DFT results

Formula, Space group, Case, Method, Remark, Result
monoclinic Pb6 Se4 Sn1 Te3, "Cm, No. 8", "v(Pb)^{×} center (site 1 of 6), 42-atom cell, from the pure elements", DFT-LDA, -, defect formation energy 1.8 eV
CoMoAs2, P63/mmc, -, r2SCAN+rVV10, -, density of states within about 0.2 eV of the Fermi level 0.497 states/eV per atom
La4N2O, R-3m, -, GGA-PBEsol, -, lowest optical phonon at the zone centre (negative if imaginary) 45.48 cm⁻¹
monoclinic Ge2 S1 Te1, "P21/m, No. 11", "(110)-oriented surface, 9.9 Å film", HSEsol+SOC, -, calculated smallest direct gap 1.220 eV
tetragonal As2 Co1 Ru1 Sr1, "I-4m2, No. 119", -, r²SCAN, -, lattice constant a 3.968 Å; lattice constant c 12.12 Å
PtCu2Al, I-4m2, -, HSE, -, density of states within about 0.2 eV of the Fermi level 0.260 states/eV per atom; mean Fermi velocity 10.06 10⁵ m/s
hexagonal Al6 Ba5, "P-6m2, No. 187", "K(Ba) center (5-fold site), 1 in 15", HSE, -, substitution energy 1.0 eV
tetragonal Nb5 S2, "I4/mmm, No. 139", "(110)-oriented surface, 4.7 Å film", r²SCAN, -, density of states within about 0.2 eV of the Fermi level 0.986 states/eV per atom
trigonal Ga3 N1 P1 Sb1, "P3m1, No. 156", "(11-20)-oriented surface, 7.5 Å film", HSE, -, ionization potential 5.1 eV
L12 PdCu3, -, "Mg(Pd) center, 1 in 8", WC, doubtful, density of states within about 0.4 eV of the Fermi level 0.297 states/eV per atom
orthorhombic Al5 Ba1 Ni1 Pt1, "Imm2, No. 44", "(100)-oriented surface, 10.3 Å film", SevenNet-0 (machine-learned potential), -, surface energy 0.8 J/m²
tetragonal Ba1 Co2 P4, "I4/mmm, No. 139", -, HSE, -, density of states within about 0.4 eV of the Fermi level 0.366 states/eV per atom
tetragonal B4 Co4 Mg1 Sc1, "P4/mmm, No. 123", "B(Co)^{×} center, 40-atom cell", r²SCAN, -, density of states within about 0.4 eV of the Fermi level 0.432 states/eV per atom
cubic O4 Ti1 Zn2, "Fd-3m, No. 227", "v(Ti)^{×} center, 28-atom cell, from the pure elements", GGA-PBEsol, -, defect formation energy 13.6 eV
tetragonal Ti1 W4, "I4/m, No. 87", -, MS-PBEl, -, density of states within about 0.2 eV of the Fermi level 0.562 states/eV per atom
orthorhombic Cu2GeSe3, -, "Mn(Cu) center, 1 in 10", r2SCAN+rVV10, -, density of states within about 0.4 eV of the Fermi level 0.167 states/eV per atom; spin polarisation near the Fermi level 0.90 %; net spin moment of the cell 4.817 μB; largest spin moment on one atom 4.343 μB